{"compound": "Te2O3F2", "space_group": "P-1", "method": "r²SCAN+rVV10", "exfoliation energy [meV/Å²]": 36.1, "exfoliation energy [meV/atom]": 81, "layer ionisation energy [eV]": 7.56}
{"compound": "tetragonal Ba-Ga compound Ba2Ga", "space_group": "I4/mmm", "method": "r²SCAN+rVV10", "exfoliation energy [meV/Å²]": 34.5, "exfoliation energy [meV/atom]": 198, "layer states at Fermi level [per eV per atom]": 0.58, "layer work function [eV]": 2.44, "layer thickness between outermost nuclei [Å]": 3.68}
{"compound": "trigonal TiSe2 (titanium diselenide)", "space_group": "P-3m1", "method": "r²SCAN+rVV10", "exfoliation energy [meV/Å²]": 21.8, "exfoliation energy [meV/atom]": 79, "layer states at Fermi level [per eV per atom]": 0.21, "layer band overlap [eV]": 0.23, "layer work function [eV]": 5.46}
{"compound": "BaSe2", "space_group": "I41/amd", "method": "r²SCAN+rVV10", "exfoliation energy [meV/Å²]": 20.5, "exfoliation energy [meV/atom]": 133, "exfoliation energy from a better stacking [meV/Å²]": 21.6, "layer ionisation energy [eV]": 4.80}
{"compound": "AuAsTe", "space_group": "P-1", "method": "r²SCAN+rVV10", "exfoliation energy [meV/Å²]": 30.5, "exfoliation energy [meV/atom]": 134, "layer states at Fermi level [per eV per atom]": 0.32, "layer work function [eV]": 4.20, "layer thickness between outermost nuclei [Å]": 4.01}
{"compound": "La4C2Se", "space_group": "R-3m", "method": "r²SCAN+rVV10", "exfoliation energy [meV/Å²]": 62.8, "exfoliation energy [meV/atom]": 118, "exfoliation energy from a better stacking [meV/Å²]": 65.8, "layer states at Fermi level [per eV per atom]": 0.61, "layer work function [eV]": 3.26}
{"compound": "monoclinic C7H3NO4Pb", "space_group": "P21/c", "method": "r²SCAN+rVV10", "exfoliation energy [meV/Å²]": 16.3, "exfoliation energy [meV/atom]": 16, "layer ionisation energy [eV]": 5.50}
{"compound": "monoclinic iron palladium chloride FePdCl5", "space_group": "C2/c", "method": "r²SCAN+U+rVV10", "exfoliation energy [meV/Å²]": 12.8, "exfoliation energy [meV/atom]": 59, "exfoliation energy without relaxing the layer [meV/Å²]": 15.8, "layer ionisation energy [eV]": 7.83}
{"compound": "rhombohedral strontium calcium zinc germanide Sr2CaZn2Ge2", "space_group": "R-3m", "method": "r²SCAN+rVV10", "exfoliation energy [meV/Å²]": 57.2, "exfoliation energy [meV/atom]": 130, "layer states at Fermi level [per eV per atom]": 0.22, "layer band overlap [eV]": 0.14, "layer work function [eV]": 3.10}
{"compound": "trigonal CrSeS", "space_group": "P-3m1", "method": "r²SCAN+rVV10", "exfoliation energy [meV/Å²]": 20.8, "exfoliation energy [meV/atom]": 62, "exfoliation energy from a better stacking [meV/Å²]": 21.6, "layer step in vacuum level [eV]": 0.69}
{"compound": "trigonal copper niobium sulfide CuNb2S4", "space_group": "P3m1", "method": "r²SCAN+rVV10", "exfoliation energy [meV/Å²]": 24.6, "exfoliation energy [meV/atom]": 35, "exfoliation energy from a better stacking [meV/Å²]": 26.7, "layer states at Fermi level [per eV per atom]": 0.34, "layer step in vacuum level [eV]": 0.09}
{"compound": "triclinic chromium tin fluoride CrSn2F6", "space_group": "P-1", "method": "r²SCAN+U+rVV10", "exfoliation energy [meV/Å²]": 20.6, "exfoliation energy [meV/atom]": 56, "layer ionisation energy [eV]": 4.44}
{"compound": "triclinic AgTiPS5", "space_group": "P-1", "method": "r²SCAN+rVV10", "exfoliation energy [meV/Å²]": 13.9, "exfoliation energy [meV/atom]": 47, "layer ionisation energy [eV]": 6.35, "layer electron affinity [eV]": 5.28}
{"compound": "rhombohedral tantalum niobium telluride Ta3NbTe8", "space_group": "R-3m", "method": "r²SCAN+rVV10", "exfoliation energy [meV/Å²]": 23.4, "exfoliation energy [meV/atom]": 92, "exfoliation energy from a better stacking [meV/Å²]": 24.1, "layer states at Fermi level [per eV per atom]": 0.59, "layer work function [eV]": 4.58}
{"compound": "orthorhombic Sc2S2BrCl", "space_group": "Pmm2", "method": "r²SCAN+rVV10", "exfoliation energy [meV/Å²]": 14.0, "exfoliation energy [meV/atom]": 44, "layer step in vacuum level [eV]": 0.05, "layer thickness between outermost nuclei [Å]": 5.66}
{"compound": "trigonal Ni-Bi compound Ni3Bi2", "space_group": "P-3m1", "method": "r²SCAN+rVV10", "exfoliation energy [meV/Å²]": 37.1, "exfoliation energy [meV/atom]": 103, "exfoliation energy from a better stacking [meV/Å²]": 40.5, "layer states at Fermi level [per eV per atom]": 0.61, "layer work function [eV]": 3.64}
{"compound": "triclinic Sn2Se3S", "space_group": "P-1", "method": "r²SCAN+rVV10", "exfoliation energy [meV/Å²]": 15.4, "exfoliation energy [meV/atom]": 64, "exfoliation energy from a better stacking [meV/Å²]": 16.7}
{"compound": "monoclinic rhodium iridium bromide RhIrBr6", "space_group": "C2", "method": "r²SCAN+rVV10", "exfoliation energy [meV/Å²]": 15.1, "exfoliation energy [meV/atom]": 65, "layer ionisation energy [eV]": 6.21}
{"compound": "tetragonal PbAcO2Br", "space_group": "I4mm", "method": "r²SCAN+rVV10", "exfoliation energy [meV/Å²]": 28.3, "exfoliation energy [meV/atom]": 99, "layer step in vacuum level [eV]": 1.81, "layer thickness between outermost nuclei [Å]": 4.07}
{"compound": "C7H14AgF3O3S4Si", "space_group": "P21", "method": "r²SCAN+rVV10", "exfoliation energy [meV/Å²]": 8.8, "exfoliation energy [meV/atom]": 7, "layer ionisation energy [eV]": 4.79, "layer electron affinity [eV]": 1.17}
{"compound": "monoclinic nickel palladium telluride Ni3PdTe8", "space_group": "C2/m", "method": "r²SCAN+rVV10", "exfoliation energy [meV/Å²]": 30.6, "exfoliation energy [meV/atom]": 128, "exfoliation energy from a better stacking [meV/Å²]": 35.6, "layer states at Fermi level [per eV per atom]": 0.50, "layer work function [eV]": 4.57}
{"compound": "monoclinic C12H8Eu2N4O14", "space_group": "C2/c", "method": "r²SCAN+rVV10", "exfoliation energy [meV/Å²]": 42.0, "exfoliation energy [meV/atom]": 46, "exfoliation energy without relaxing the layer [meV/Å²]": 52.8, "layer ionisation energy [eV]": 6.47}
{"compound": "monoclinic scandium titanium telluride ScTiTe4", "space_group": "P2/m", "method": "r²SCAN+rVV10", "exfoliation energy [meV/Å²]": 23.3, "exfoliation energy [meV/atom]": 102, "layer states at Fermi level [per eV per atom]": 0.26, "layer work function [eV]": 5.63, "layer thickness between outermost nuclei [Å]": 3.59}
{"compound": "monoclinic C12H16Br2N2Na2O7S2", "space_group": "C2", "method": "r²SCAN+rVV10", "exfoliation energy [meV/Å²]": 11.5, "exfoliation energy [meV/atom]": 9, "layer ionisation energy [eV]": 5.17, "layer electron affinity [eV]": 1.60}